First-principles data

GaPSe₂S₂ [#16] | r2SCAN+rVV10 | elastic constant (C11) 73.2 GPa | elastic constant (C12) -0.2 GPa | elastic constant (C13) 9.9 GPa | elastic constant (C22) 56.2 GPa | elastic constant (C23) 6.1 GPa | elastic constant (C33) 12.1 GPa
C16H20MnN6O8 [P-1] | r2SCAN+rVV10 | elastic constant (C45) -7.6 GPa | elastic constant (C46) -1.3 GPa | elastic constant (C56) 1.2 GPa
Zr₂Pd₄Au₃ [#12] | r2SCAN meta-GGA | elastic constant (C46) -0.9 GPa
Pd₉PtCu₂ [#123] | r2SCAN meta-GGA | elastic constant (C11) 223 GPa | elastic constant (C12) 165 GPa | elastic constant (C13) 165 GPa | elastic constant (C33) 226 GPa | elastic constant (C44) 80.7 GPa | elastic constant (C66) 84.6 GPa